Simulation summary

With HSE06, we obtain for Al4 As4 Ga1 N1 in I-4 (remark: without LO-TO splitting) a highest optical phonon frequency at Γ of 583 cm⁻¹.
Calculations on PdMgSn in F-43m with LDA yield a D(E) averaged from about 0.2 eV below to about 0.2 eV above EF of 0.418 states/eV per atom and an average Fermi velocity of 10.08 10⁵ m/s.
Calculations on Al4 Ga3 Sr2 Zn1 in P-4m2 with PET-OMAD-S (machine-learned potential) (remark: without LO-TO splitting) yield a highest optical phonon frequency at Γ of 307 cm⁻¹.
Calculations on Hf2CuB2 in Cmmm with r²SCAN yield a formation enthalpy of -0.67 eV per atom.
Calculations on GdCuOSe in P4/nmm (+2.25% uniaxial strain along [100], other dimensions held) with r²SCAN (remark: without LO-TO splitting) yield a highest optical phonon frequency at Γ of 491 cm⁻¹.
With MACE-MPA-0 (machine-learned potential), we obtain for Ga1 Sb1 Sn1 in P-3m1 (+3% uniaxial strain along [1-100]) a lowest optical phonon frequency at Γ (imaginary shown as negative) of 17.39 cm⁻¹.
With HSE06+D3, we obtain for SiSSe in Ima2 (+1% biaxial strain in the (010) plane) a volume of 28.7 Å^3/atom.
With LDA, we obtain for Al1 As2 Ga4 N3 in P1 a mixing energy relative to Ga4AlN5 and Ga4AlAs5 in the I-4 structure of 193.8 meV atom⁻¹.
Calculations on Mg3STe2 in Imm2 with r²SCAN+D3(BJ)+SOC yield a volume of 29.1 Å^3/atom.
With PBEsol, we obtain for Ta3 V2 in Fmmm a D(E) averaged from about 0.4 eV below to about 0.4 eV above EF of 1.503 states/eV per atom.
With MACE-MPA-0 (machine-learned potential), we obtain for Au2 Mg1 Mn1 N2 Ni4 in I4/mmm (-1% biaxial strain in the (100) plane) (remark: not the ground state) a lowest optical phonon frequency at Γ (imaginary shown as negative) of 57.23 cm⁻¹.
With WC, we obtain for Re3 Si1 in Pm-3n (remark: doubtful: it includes the strain energy of another functional's geometry) a formation enthalpy of 0.24 eV per atom. Experiment gives Re3 Si1 (phase not stated) a formation enthalpy of -12.6 kcal/mol (298 K).